{"compound": "In2Al2N3As", "space_group": "#6", "system": "-1% biaxial strain parallel to (001)", "method": "DFT-r2SCAN", "a-axis lattice constant [Å]": 5.845, "unit cell dimension b [Å]": 3.334, "c [Å]": 6.221, "crystal density [g/cm3]": 5.493, "average nearest-neighbor distance [Å]": 2.042, "shortest Al–neighbor distance in the first coordination shell [Å]": 1.893}
{"compound": "TaMo", "space_group": "#12", "method": "DFT-r2SCAN", "a-axis lattice constant [Å]": 9.700, "unit cell dimension b [Å]": 4.535, "c [Å]": 5.523, "crystal density [g/cm3]": 13.75, "average nearest-neighbor distance [Å]": 2.748, "angle β between the conventional lattice vectors a and c [°]": 124.4}